Calculated properties

SrPdPtP in Imm2 / DFT (r2SCAN) / Fermi-level DOS projected onto Sr 4d orbitals (per eV per Sr atom) 0.21 / Fermi-level DOS projected onto Pd 4d orbitals (per eV per Pd atom) 0.25 / Fermi-level DOS projected onto Pt 5d orbitals (per eV per Pt atom) 0.26 / Fermi-level DOS projected onto P 3p orbitals (per eV per P atom) 0.45
ErNd2Na3Te6 in C2/m / hybrid DFT (HSE06) (remark: 4f levels left out) / calculated E_g^dir 2.33 eV / calculated fundamental gap including spin–orbit effects 1.43 eV / calculated direct gap E_g,dir with spin-orbit coupling included 2.22 eV
ULa2NaSe6 in R3 / hybrid DFT (HSE06) / calculated band gap E_g 2.34 eV
MoTi in Cmmm / DFT (r2SCAN) / Ti 3d PDOS per atom integrated over occupied states 2.8 / occupied Ti 3d band center relative to the Fermi level -1.38 eV / Mo 4d PDOS per atom integrated over occupied states 5.4 / occupied Mo 4d band center relative to the Fermi level -1.99 eV
Na7Y2P7O24 in P2/c / DFT (r2SCAN) / energy separation between the two highest valence bands 0.00 eV
Rh3V2MgSb3 in Cc / DFT (r2SCAN) / formation enthalpy -0.56 eV/atom
Fe2TlCsCl8 in C2/m / r²SCAN+U+rVV10 / magnetic moment per atom 0.00 μB per atom
Ga7Au4La3 in C2/m / DFT (r2SCAN) / mean atoms-in-molecules (AIM) basin volume for La 21.6 Å3 / mean atoms-in-molecules (AIM) basin volume for Au 25.3 Å3 / mean atoms-in-molecules (AIM) basin volume for Ga 17.8 Å3
PoCl3F in C2/m / r²SCAN+rVV10 shifted to the HSE06 gap / static refractive index n(0) 2.03 / electronic contribution to the dielectric constant 4.12 / index of refraction at 589 nm 2.11 / Δn(λ → ∞) 0.305 / birefringence at 589 nm 0.370 / constringence 17
InScNa2Si4O12 in C2 / DFT (r2SCAN) / effective mass of holes at 12° to the c-axis 3.4 m_0 / hole eff. mass (b direction) 5.8 m_0 / m_h* (12° from a*) 9.8 m_0
CoNiSrF6 in P-31c / r²SCAN+U / saturation magnetisation μ_0M_s 0.46 T
PdKCsH2 in I4mm / DFT (r2SCAN) / energy separation between the two highest valence bands 0.56 eV
ZrCa6S8 in Fm-3m / DFT (r2SCAN) / conduction-band effective mass 0.82 m_0
Au2PoS in Cm / hybrid DFT (HSE06) / calculated band gap E_g 0.00 eV
Sr8P5Br in I-4 / r²SCAN+rVV10 shifted to the HSE06 gap / n_o(589 nm) 3.03 / RI at 589 nm (along c) 3.14
Rh2FeAl in P4/mmm / DFT (r2SCAN) / unscreened Drude plasma frequency ħω_p 4.64 eV / lowest bare plasma energy over all polarisations 3.84 eV / energy of the lowest plasmon mode 19.38 eV / solar absorptance of an opaque sample 46 % / daylight transmission at 10 nm thickness 21 % / hyperbolic window width 0.00 eV
InLaBaS4 in P21/m / r²SCAN+rVV10 / centroid of the occupied In 5s PDOS (E_VBM = 0) -6.81 eV / In 5p PDOS per atom integrated over occupied states 1.7 / S 3p PDOS per atom integrated over occupied states 4.9 / centroid of the occupied S 3p PDOS (E_VBM = 0) -1.90 eV
Bi2Se in P-3m1 / hybrid DFT (HSE06) / calculated band gap E_g 0.00 eV
C8H11Cl3CuN4O3 in P-1 / r²SCAN+rVV10 / V_zz at the Cu nucleus -11.5 ×10²¹ V/m² / asymmetry parameter of the electric field gradient at Cu 0.54 / absolute value of eQV_zz/h at the copper nucleus 61.0 MHz / frequency of the uppermost Cu NQR line 32.0 MHz
K2NaZnH5 in I4/mcm / DFT (r2SCAN) / shortest Zn–H distance 1.63 angstrom / shortest Na–H distance 2.62 angstrom / shortest K–H distance 2.64 angstrom
IrCoMnTa in Pmmm / DFT (r2SCAN) / mean atoms-in-molecules (AIM) basin volume for Ta 13.2 Å3 / mean atoms-in-molecules (AIM) basin volume for Mn 10.8 Å3 / mean atoms-in-molecules (AIM) basin volume for Co 13.6 Å3 / mean atoms-in-molecules (AIM) basin volume for Ir 20.3 Å3
ZnMg2S3 in Cc / DFT (r2SCAN) / elastic constant C11 106 GPa / elastic constant C12 49.0 GPa / elastic constant C13 41.0 GPa / elastic constant C22 106 GPa / elastic constant C23 42.2 GPa / elastic constant C33 112 GPa
W2VCrO8 in Cmmm / r²SCAN+U / magnetic moment per atom 0.58 μB per atom
orthorhombic W3Y2O12 in Pbcn / DFT (r2SCAN) / energy separation between the two highest valence bands 0.00 eV
AlIn2RhSc3Ge2 in Amm2 / DFT (r2SCAN) / formation enthalpy -0.77 eV/atom
CuHoCaSe3 in Cmcm / DFT (r2SCAN) / electron density-of-states effective mass 0.86 m_0 / conduction band effective density of states N_c at 300 K 2e+19 per cm³ / gap to the next-higher conduction band 0.33 eV / effective mass of holes 0.89 m_0 / effective hole mass for density of states calculations 1.2 m_0 / effective density of states in the valence band at 300 K 3.1e+19 per cm³
La3Sb3N in C2/m / r²SCAN+rVV10 / average La Bader charge 1.64 e / average Sb Bader charge -1.09 e / average N Bader charge -1.67 e
FePd6Cu2 in C2/m / DFT (r2SCAN) / V_zz at the Fe nucleus -2.84 ×10²¹ V/m² / asymmetry parameter of the electric field gradient at Fe 0.56 / V_zz at the Cu nucleus -1.18 ×10²¹ V/m² / asymmetry parameter of the electric field gradient at Cu 0.04 / absolute value of eQV_zz/h at the copper nucleus 6.28 MHz / frequency of the uppermost Cu NQR line 3.14 MHz
CoTi6S2 in P-62m / DFT (r2SCAN) (remark: metallic, and in good metals electrons carry most of the heat) / bulk/shear modulus ratio 1.74 / v_l 7.27 km/s / transverse sound velocity 4.15 km/s / mean sound speed 4.61 km/s / Θ_D 564 K / κ_ph,min 1.5 W/(m·K)
HfPu2Rb3S6 in C2/m / r²SCAN+rVV10 / Drude plasma frequency 0.69 eV / √⟨v_F²⟩ 1.02 ×10⁵ m/s / figure of merit ρ_0λ 125 ×10⁻¹⁶ Ω m² / minimum plasma energy ħω_p 0.38 eV / highest plasma frequency ω_p in any direction 0.84 eV / ρλ product along the best axis 76.0 ×10⁻¹⁶ Ω m²
AgB2AsO6 in C2/c / r²SCAN + spin-orbit coupling / spin splitting of the valence band 0.00 meV / linear-in-k valence-band spin-splitting parameter 0.00 eV Å / magnitude of the conduction-band spin splitting 0.00 meV / spin-splitting parameter α of the conduction band 0.00 eV Å
TiNbMoMn in F-43m / DFT (r2SCAN) / ratio of absorption cross-section to particle volume for a small sphere suspended in water at wavelengths of 400 to 700 nm 12 μm²/μm³ / ratio of absorption cross-section to particle volume for a small sphere suspended in water at wavelengths of 700 to 1350 nm 3.4 μm²/μm³